compound; space group; system; method; remark; result
Tl-doped 4H-SiC (P6₃mc, 1.3×10²¹ cm⁻³, 2.78% of Si sites substituted); -; periodic supercell, dopant charge state q = 0, h site next to 4 C, undoped r2SCAN cell parameters, site point group 3m, SOC not included; TASK on r2SCAN geometries; "not checked against measurements; another form is close in energy, and other methods may prefer it; its carriers are neither clearly free nor bound; the valence band edge is ill-defined"; "doping-induced shift of the lowest level of the split valence band edge (majority spin) -0.270 eV; spectral weight of the lowest level of the split valence band edge (majority spin) 45 %; doping-induced shift of the second-lowest level of the split valence band edge (majority spin) 0.238 eV; majority-spin spectral weight of the second-lowest level of the split valence band edge 50 %"
CoSi; P213; B20 structure, in tension along [110], other stresses relaxed; r2SCAN; -; "relative change in volume ΔV/V_0 under 13.2% tensile strain 6.0 %; relative change in volume ΔV/V_0 under 15% tensile strain 6.2 %"
amorphous In-Ga mixed oxide with a molar In-to-Ga ratio of 3:1; -; "In atom (bonded to 5 O; to 6 O without the defect; 2.61 Å from the defect) at an O vacancy (charge +2; the missing O was bonded to 2 In and 2 Ga; nearest metals Ga at 2.3 Å, In at 2.3 Å, Ga at 2.4 Å, In at 2.6 Å and Ga at 3.4 Å)"; r2SCAN; "not checked against measurements; a learned potential made the glass; includes a lasting rearrangement of the glass; without the cell's charged background, about 0.2 eV higher per unit of positive charge; with the core hole its sign may differ"; "initial-state indium 1s core-electron binding energy minus its mean value in the film without defects 0.05 eV; change in the atom's initial-state In 1s binding energy on introducing the defect 0.13 eV"
amorphous In-Ga-Zn oxide (In:Ga:Zn = 2:3:1); -; "O atom (neighbours Ga at 1.90 Å (which has 3 O), Zn at 1.94 Å (4 O), In at 2.13 Å (5 O); 1.94 Å from the defect) at an O vacancy (charge 0; the missing O was bonded to 2 In, 1 Ga and 1 Zn; nearest metals Ga at 1.6 Å, In at 1.7 Å, Zn at 2.1 Å, In at 2.5 Å and In at 3.5 Å)"; r2SCAN with half a core hole; "such values missed their lab check; a learned potential made the glass"; "defect-induced shift of the same atom's O K-edge onset -0.45 eV; O K-edge XANES centroid shift (same atom, with defect minus without) -0.95 eV"
α-cristobalite SiO2(101) with 4.9 single silanols per nm²; -; band of the Si-O stretch of OH bonded to Hf and Si (one mode per cell) at the reacting site after the step Si-O-H* + HfCl4 → Si-O-HfCl3* + HCl (earlier: SiCl4 binds at O-H and loses Cl as HCl, then H2O replaces the grafted group's Cl with OH, releasing HCl (three times)), 1.6 nm² cell; rev-vdW-DF2; the product may have lower forms; mean length of the bonds involved in the stretch 1.686 Å
IrO2; P42/mnm, No. 136; vacancy-assisted Sc migration, substituting for Ir, as a complex with a vacant Ir site; optB86b-vdW on r2SCAN geometries; the same calculation in r2SCAN missed its lab check; diffusion activation energy at constant vacancy concentration 4.45 eV
monoclinic HfO2; P21/c, No. 14; Si–W complex (Si_Hf–W_Hf), charge -1, spin 1/2, about C1 symmetry, nucleus: O with 1 Si at 1.67 Å and 2 Hf at 2.11 to 2.19 Å, 4.89 Å from the atom with the most spin; PBEsol on HSE06 geometries; may be spin-contaminated; "a_iso(¹⁷O) 57.6 MHz; anisotropic part b of the ¹⁷O hyperfine interaction (A∥ = a_iso + 2b) 7.54 MHz; oxygen-17 quadrupole coupling constant (QCC) -3.13 MHz; site spin magnetisation (Voronoi-cell integration) -0.049 electrons"
gaseous GaMe3(CO); -; name: carbonyltrimethylgallium; binary-encounter-Bethe (BEB) theory on Hartree-Fock orbitals with an ωB97M-V threshold; this method missed its lab check; total electron ionization (EI) cross-section maximum 14.9 Å²
4H-SiC; P63mc, No. 186; O–H complex (O_C–H_i), cubic-like C lattice site (k), N↑ − N↓ = 0 at charge +1 and 1 at charge 0 (moments in μB), local-minimum but not lowest-energy structure at charge +1; HISS; "the carrier changes its orbital on the way; such barriers missed their lab check, and real ones can be far lower"; ΔE_b for e⁻ capture (Marcus), initial charge state +1 0.00 eV
ordered Hf0.5Zr0.5O2; P-1, No. 2; Se dopant on an O site (Se_O), ordered alloy, host site 2i (neighbors: 1 × Hf, 2 × Zr, 1 × O, ⟨d⟩ = 2.20 Å); r2SCAN; -; "nearest-neighbour distance d_NN of Se (neighbour: O), charge +6 1.74 Å; displacement of Se from the lattice site in charge state +6 1.84 Å; nearest-neighbour distance d_NN of Se (neighbour: O), charge +4 1.81 Å; displacement of Se from the lattice site in charge state +4 1.85 Å; nearest-neighbour distance d_NN of Se (neighbour: O), charge +2 1.99 Å; displacement of Se from the lattice site in charge state +2 1.44 Å"
zinc-blende ZnS; F-43m, No. 216; Ti–vacancy complex (Ti_Zn–V_Zn), at the lowest point of the migration energy curve; HSE06; "a rival form or path lies close; not checked against measurements"; relaxation volume in charge state 0 -0.5 Å³
cubic Y2O3; Ia-3, No. 206; interstitial Mn atom (Mn_i), atoms exchanged with reservoirs of the pure elements; r2SCAN with HSE06 band edges; "a lower state may be missing; not checked against measurements"; "E_form (E_F at midgap) 1.59 eV; defect charge state q (E_F at midgap) 2 e"
surface obtained by adding 14.3 F atoms per nm² to bare Mo(110); -; recoil ejection of F from the surface, outermost surface F, 2-fold coordinated to Mo, kicked straight out along the normal, lateral cell area 0.84 nm², 0 K; r2SCAN molecular dynamics; "this method missed its lab check on differences between elements' cohesive energies; from the kinematics of one elastic head-on hit from behind, so not a sputtering threshold"; "minimum incident He ion energy to reach the recoil threshold 9.30 eV; minimum incident Ne ion energy to reach the recoil threshold 5.35 eV; minimum incident Ar ion energy to reach the recoil threshold 6.12 eV; minimum incident Kr ion energy to reach the recoil threshold 8.87 eV; minimum incident Xe ion energy to reach the recoil threshold 12.1 eV; lowest primary electron energy able to impart the threshold recoil 44.4 keV"
Ru2Al3; I4/mmm, No. 139; Cl on Al's site near Al on Ru's site; PBEsol; not checked against measurements; formation energy relative to that of off-center Cl on Ru's site -0.29 eV
SiH2I2 + SiHCl3 → SiHI2SiCl3 + H2 (silylation, gas phase); -; -; PW6B95-D3(BJ)//ωB97X-D3(BJ); not checked against measurements; molar reaction enthalpy Δ_rH at T = 298 K -1.0 kJ mol⁻¹
bimolecular oxidative-addition reaction between Mo(CH2CHCHCH2)2(g) and CH3CH2I(g) producing Mo(CH2CHCHCH2)2(C2H5)I(g); -; -; ωB97X-D3(BJ); the path may end in a higher isomer of the product; Hirshfeld charge at the Mo center of the product 0.49 e
surface-hydroxylated m-ZrO2(001) (7.5 OH_br/nm²); -; "Cl atom (bonded to Zr of the surface; accepting an H bond from O) of reacted SiMe3Cl (split into C3H9Si (on O) and Cl (on Zr)), surface concentration Γ = 0.93 nm⁻²"; PBEsol ΔSCF on r2SCAN+rVV10 geometries; "its lab check passed, but had no case like this; other products may be lower"; Cl 2p3/2 binding energy (referenced to the vacuum level of the adsorbate-free surface, calibrated to one measured line) 202.72 eV
Sn(CH3)4 + Si2H6 → Sn(SiH3)(CH3)3 + SiH3CH3 (silylation, gas phase); -; -; ωB97M-V//ωB97X-D3(BJ); -; "κ_Eckart (highest TS, 100 °C) 1; κ_Eckart (highest TS, 200 °C) 1; κ_Eckart (highest TS, 300 °C) 1; κ_Eckart (highest TS, 400 °C) 1"
AlN; -; Ga–Li complex (Ga_Al–Li_Al), charge -1, spin 1/2, about Cs symmetry, nucleus: Al with 4 N at 1.87 to 1.91 Å, 1.88 Å from the atom with the most spin, mean of 2 alike; r2SCAN on HSE06 geometries; -; "quadrupole coupling constant C_Q(²⁷Al) 5.23 MHz; site spin magnetisation (Voronoi-cell integration) -0.004 electrons"
amorphous SnO2; -; reaction Sn-O + NH3 → Sn-NH2 + H-O of one molecule with one Sn-O bond, lowest found in a search over such bonds; r2SCAN+rVV10; "barely checked against measurements; a learned potential made the glass; probably about 0.2 eV too low, to judge by coupled cluster on molecules; the search is unsure in glasses with a metal; the attacked bond doesn't fully break"; TS energy (relative to the isolated molecule and bare glass) 0.03 eV
substitutional N on an O site near the amorphous HfO2/amorphous InGaZn4O7 interface; -; 1.7 Å deep in the a-HfO2 layer measured from interface 2, bonded to 3 Hf; HSE06; "one site in one model; one charge is only metastable; includes a wider rearrangement of the stack; not converged with the cell's size; this method missed its lab check"; "(+4/+3) charge transition level above the VBM of amorphous InGaZn4O7 3.19 eV; E_CBM(a-InGaZn4O7) − ε(+4/+3) -0.72 eV; (+4/+3) charge transition level above the VBM of amorphous HfO2 3.16 eV; E_CBM(a-HfO2) − ε(+4/+3) 2.39 eV"
TS3 (Ti(OH)3-OTi(OH)3 + H2SO4, Ti–O cleavage path, TiO2 cluster model, aq.); -; "3 further explicit waters, etchant at 1 mol/L, its parts already together, a path on which the metal first binds the new group; at this point: Ti-O breaks"; ωB97M-V/SMD//B3LYP-D4; -; "Wiberg bond index of the Ti–O bond to the leaving group 0.04; q_IAO(central Ti) 1.41 e; IAO atomic charge on the departing O atom -0.77 e"
formation of SiH2Cl* and Cl* from SiH2Cl2* on the Ni/Si-terminated NiSi(111) slab with CH2CHCH2 preadsorbed at a surface density of 1.7 nm⁻²; -; in-plane cell area 1.16 nm²; optB88-vdW//rev-vdW-DF2; "the same calculation in rev-vdW-DF2 missed its lab check on clean surfaces' barriers; the saddle is mainly another motion than the bond's breaking; the clean surface's value is doubtful"; ΔE_TS relative to the clean surface (gas-phase reference for both) -0.28 eV
Lu2Ni2In; Cmmm, No. 65; axes labelled so that a is shorter than b; r2SCAN + SOC; not checked against measurements; "specific Sharvin conductance, (001) plane 0.543 ×10¹⁵ S/m²; specific Sharvin conductance, (100) plane 0.621 ×10¹⁵ S/m²; specific Sharvin conductance, (010) plane 0.309 ×10¹⁵ S/m²; specific Sharvin conductance, (110) plane 0.615 ×10¹⁵ S/m²; specific Sharvin conductance, (101) plane 0.674 ×10¹⁵ S/m²; specific Sharvin conductance, (011) plane 0.547 ×10¹⁵ S/m²"
bare beta-Ga2O3(010); -; reaction TiCl4 → TiCl3* + Cl* (dissociative adsorption), A = 1.37 nm² per surface cell; RPBE//r2SCAN+rVV10; "r2SCAN+rVV10 missed its lab check on barriers; a higher saddle may lie on the way; a lower path may exist; other bonds change too; the saddle covers only a later part of the step; the saddle covers only part of the step"; activation energy for the back reaction 0.47 eV
ordered Mg0.75Cd0.25Te; P-43m, No. 215; F dopant on a Te site (F_Te), chemically ordered alloy, elemental reservoirs (Δμ_i = 0 for all species); rev-vdW-DF2 with HSE06 band edges; not checked against measurements; "E_form (E_F at midgap) -2.54 eV; defect charge state q (E_F at midgap) 1 e"
vacancy-mediated diffusion of substitutional S paired with a vacancy on the Al sublattice along the Σ3 (111)[1-10] symmetric tilt boundary of CsCl-type RhAl; -; -; PBEsol; not checked against measurements; segregation energy referenced to the identical defect in bulk RhAl (negative values favor segregation) -2.02 eV
amorphous In-Ga-Zn oxide (In:Ga:Zn = 3:2:1); -; "metal with a share of the trapped electrons at an O vacancy holding one H (charge -1; with two electrons trapped on metals)"; HSE06 on r2SCAN geometries; "such values missed their lab check, which had only other elements; a learned potential made the glass; most sites may ionize in a larger cell; some sites include a lasting rearrangement of the glass; most sites are probably less stable than at charge +1"; "⟨abs(C_Q)⟩ of ¹¹⁵In over 3 sites bonded to 4 O and 1 H 305 MHz; average absolute ¹¹⁵In quadrupole coupling constant C_Q for the 10 sites where In is bonded to 5 O 183 MHz"
pristine copper (111) substrate; -; "C atom (bonded to 2 H and 2 C; one of 2 alike) of intact adsorbed BuOH, surface concentration Γ = 1.14 nm⁻²"; RPBE ΔSCF on r2SCAN+rVV10 geometries; "not checked against measurements; the hole is probably overscreened in this small cell"; core-level C 1s binding-energy shift (relative to C bonded to 2 H and 2 C in gaseous BuOH, a mean over 2 such atoms, after adding the adsorbate-free surface's work function) -0.93 eV
2H-MoTe2 (P63/mmc) with Tc on 4.17% of the Mo sites (5.4×10²⁰ cm⁻³); -; bulk layered crystal, periodic array of neutral dopants, at the undoped r2SCAN+rVV10 lattice, site symmetry mm2; r2SCAN+rVV10; "not checked against measurements; another form is close in energy, and other methods may prefer it"; "⟨d_NN⟩ around Tc 2.690 Å; smallest interatomic separation between Tc and its nearest neighbors (NN) 2.648 Å; maximum Tc–ligand bond length 2.711 Å; off-centre displacement of technetium 0.19 Å; total magnetization per dopant atom 1 μB; avg. NN bond length of the replaced host atom (undoped) 2.722 Å"
rock salt Al0.67Sc0.33N with As on 8.33% of the anion sites; -; no applied stress, one SQS realization with cell contents Al32Sc16N44As4; r2SCAN+rVV10; -; "effective coordination number around N 5.1; mean N bond length 2.073 Å"
a shorted capacitor of tetragonal (P42/nmc) Hf0.5Zr0.5O2 (100) between O-ended IrO2(100) electrodes; -; 8 cation planes thick, ordered alloy, clamped to the polar phase's lattice, pseudocubic indices, fourfold axis in the plane along the polar phase's long axis, rutile IrO2 strained to fit the film, abrupt single-domain model, at the narrower of its two interfaces; r2SCAN+rVV10; "not checked against measurements; an electrode reconstructed; the film reconstructed here"; "areal number density of film Hf to electrode Ir contacts 7.6 per nm²; shortest contact distance between film Hf and electrode Ir atoms 2.91 Å; mean contact distance d(Hf_film–Ir_electrode) 3.46 Å"